DFT results

compound & space group & case & theory & remark & result & observed \\
\hline
Zn3InGaO6 & R3m, #160 & - & LDA & - & average volume per atom 11.5 Å3/atom & - \\
HfTi2VSe8 & P2/m, #10 & - & PBEsol & - & density ρ 6.317 g/cm³; mean nearest-neighbour (NN) spacing 2.510 angstrom; cell length a 5.585 angstrom; cell parameter along the b axis 3.499 angstrom; c 12.87 angstrom; conventional unit cell angle β 90.31 deg & - \\
Mg2InVO6 & Cc, #9 & (001) biaxial strain, ε = +1% & r2SCAN & - & cell length a 11.16 angstrom; cell parameter along the b axis 7.984 angstrom; c 5.783 angstrom; density ρ 4.301 g/cm³; mean nearest-neighbour (NN) spacing 1.902 angstrom; distance from oxygen to the closest atom in its first coordination shell 1.715 angstrom & - \\
CuSn3O4 & P4mm & +1% biaxial strain in the (001) plane & rev-vdW-DF2 & - & cell length a 3.883 angstrom; c 8.956 angstrom; density ρ 5.948 g/cm³; mean nearest-neighbour (NN) spacing 2.147 angstrom; distance from oxygen to the closest atom in its first coordination shell 1.970 angstrom; longest center-to-vertex distance in the O coordination polyhedron 2.269 angstrom & - \\
Ca2SnPbO6 & P4/mmm, #123 & - & PBEsol & - & density ρ 5.997 g/cm³; mean nearest-neighbour (NN) spacing 2.193 angstrom; cell length a 4.108 angstrom; c 8.237 angstrom; average distance from the Sn site to its 6 nearest neighbors 2.034 angstrom & - \\
InGa3P4 & Cm & +1.2% biaxial strain in the (100) plane & HSE06@PBE & - & calculated direct gap E_g,dir 1.839 eV & - \\
TaNbP2 & Imm2, #44 & +3% equibiaxial strain in (100), other strain components zero & PET-OMat-S+D3(BJ) (machine-learned potential) & without LO-TO splitting & top zone-centre optical mode 369 cm⁻¹ & - \\
zinc-blende GaN & - & - & PBEsol & - & average high-frequency dielectric constant 5.943 & electronic permittivity = 5.35 (zinc blende, single crystal, 300 K) \\
CuIn & R-3m & - & LDA & - & DOS within ~0.2 eV of E_F 0.359 states/eV per atom; average electron speed at the Fermi level 12.09 10⁵ m/s & - \\
Mg2InGa3O8 & R-3m & - & MACE-MPA-0 (machine-learned potential) & - & elastic constant C44 62.76 GPa; VRH Poisson's ratio 0.301; v_L (polycrystal) 6.865 km s⁻¹; S-wave velocity of the polycrystalline material 3.666 km s⁻¹; Debye temperature from elastic constants 542.3 K & - \\
MnFeCo3Pt3 & P4mm, #99 & - & PET-OMat-S (machine-learned potential) & - & elastic constant C44 120.8 GPa; VRH Poisson's ratio 0.230; v_L (polycrystal) 4.180 km s⁻¹; S-wave velocity of the polycrystalline material 2.476 km s⁻¹; Debye temperature from elastic constants 346.7 K & - \\
Ta3Mo3ZnGe & R3, #146 & uniaxial strain ∥ [0001]: +1.6% & PBE & - & DOS within ~0.2 eV of E_F 0.816 states/eV per atom; strain energy per atom 2.616 meV/atom; tension-positive uniaxial stress 3.184 GPa & - \\
SrMnBi2 & P4/nmm, #129 & - & PBE & - & calculated band gap 0.00 eV & - \\
Sn3GeSi2N8 & Pm & - & revPBE+D3(BJ) & - & m_e* 0.24 m_e & - \\
PbSi5 & P3m1, #156 & - & PBE & - & average volume per atom 23.3 Å3/atom & - \\
fluorite-type PtAl2 & Fm-3m, #225 & (001) biaxial strain, ε = +2% & PET-OMAD-S (machine-learned potential) & - & strain energy per atom 6.901 meV/atom; average in-plane normal stress (+ tensile, − compressive) 3.117 GPa & - \\
IrPt2 & Immm, #71 & (001) biaxial strain, ε = +2% & PBE & - & cell length a 2.855 angstrom; cell parameter along the b axis 3.992 angstrom; c 8.194 angstrom; density ρ 20.71 g/cm³; mean nearest-neighbour (NN) spacing 2.720 angstrom; distance from iridium to the closest atom in its first coordination shell 2.742 angstrom & - \\
Pb8S3Se3Te2 & Pm, #6 & - & LDA & doubtful: it includes the strain energy of another functional's geometry & formation energy -0.46 eV/atom & - \\
Hf2TaNi2Si3 & Cm, #8 & (001) biaxial strain, ε = -0.8% & SevenNet-0 (machine-learned potential) & - & strain energy per atom 1.471 meV/atom; average in-plane normal stress (+ tensile, − compressive) -1.992 GPa & - \\
Ge3S2Te & I4/mmm & - & LDA & - & average volume per atom 21.0 Å3/atom & - \\
Ti & Im-3m & - & revPBE & - & DOS within ~0.2 eV of E_F 2.403 states/eV per atom; average electron speed at the Fermi level 2.861 10⁵ m/s & - \\
C11b WSi2 & - & uniaxial strain ∥ [001]: -1% & r2SCAN & - & DOS within ~0.2 eV of E_F 0.068 states/eV per atom & - \\
La5YO9 & P3m1, #156 & (0001) biaxial strain, ε = -2.4% & MACE-MPA-0+D3(BJ) (machine-learned potential) & - & average volume per atom 15.4 Å3/atom & - \\
NaMgAs & P4/nmm, #129 & -2.25% equibiaxial strain in (001), other strain components zero & WC & - & strain energy per atom 6.628 meV/atom; average in-plane normal stress (+ tensile, − compressive) -2.156 GPa & - \\